Computed values

molecular O2 at an interstitial site in a-InGaZnO4 with a reduced density of 4.75 g/cm³, site: beside a void, form at q = 0: triplet O2, metal bonds: none on either O; r²SCAN (remark: a learned potential made the glass; not checked against measurements, and a related check on crystals missed; one site in one model; in a larger cell the conduction band may take its electrons); transition level below conduction band (0/-1): 0.21 eV